Simulation summary

Gd2H2I3Cl [P3m1, no. 156]
functional: r²SCAN+rVV10
mean Bader charge on gadolinium atoms: 1.86 e
mean Bader charge on hydrogen atoms: -0.62 e
mean Bader charge on iodine atoms: -0.59 e
mean Bader charge on chlorine atoms: -0.73 e

CsRb2K(TeO3)2 [P321, no. 150]
functional: r2SCAN
number of electrons in occupied 5s states per Te atom: 1.2
occupied Te 5s band center relative to the valence band maximum: -7.93 eV
number of electrons in occupied 5p states per Te atom: 2.1
occupied Te 5p band center relative to the valence band maximum: -3.42 eV
number of electrons in occupied 2p states per O atom: 5.1
occupied O 2p band center relative to the valence band maximum: -1.49 eV